r2SCAN+U predicts that Cs$_5$NiO$_6$ (P$\bar{1}$) has a density of 4.54 g/cm³ and an energy above competing phases of 30 meV/atom.

r²SCAN predicts that GaGe8As (Imm2) has a density of 5.26 g/cm³, an energy above competing phases of 33 meV/atom and a cohesive energy of 3.73 eV/atom.

r²SCAN predicts that BeWO$_9$P$_2$ (P2/c) has a density of 4.40 g/cm³, an energy above competing phases of 45 meV/atom and a cohesive energy of 5.79 eV/atom.

r²SCAN gives SnTiF$_6$ (P1) a density of 3.97 g/cm³, an energy above competing phases of 8 meV/atom and a cohesive energy of 4.85 eV/atom.

GGA-PBEsol gives MgZr3N4 (P63/mmc) a density of 6.37 g/cm³, an energy above competing phases of 27 meV/atom and a states at Fermi level of 0.12 per eV per atom.

r²SCAN gives CaZnSbH (R-3m) a density of 4.41 g/cm³ and a cohesive energy of 2.65 eV/atom.

r2SCAN+rVV10 gives Be$_4$GeTe$_5$ (P3m1) a density of 5.26 g/cm³, an energy above competing phases of 44 meV/atom and a cohesive energy of 3.55 eV/atom.

r²SCAN predicts that CsTaMoReTe3 (P21/m) has a density of 7.58 g/cm³, an energy above competing phases of 19 meV/atom, a cohesive energy of 4.70 eV/atom and a states at Fermi level of 0.17 per eV per atom.

r²SCAN predicts that RuTiO$_4$ (Cmmm) has a density of 5.59 g/cm³, an energy above competing phases of 62 meV/atom and a cohesive energy of 5.92 eV/atom.

r²SCAN predicts that HfPtO$_4$ (Pmn2$_1$) has a density of 10.39 g/cm³, an energy above competing phases of 39 meV/atom and a cohesive energy of 6.08 eV/atom.

r2SCAN+U predicts that Li2NiFeO4 (P2/m) has a density of 4.55 g/cm³, an energy above competing phases of 37 meV/atom and a states at Fermi level of 0.25 per eV per atom.

r²SCAN gives Sc4Mo3 (R-3) a density of 5.67 g/cm³, an energy above competing phases of 155 meV/atom, a cohesive energy of 4.56 eV/atom and a states at Fermi level of 0.70 per eV per atom.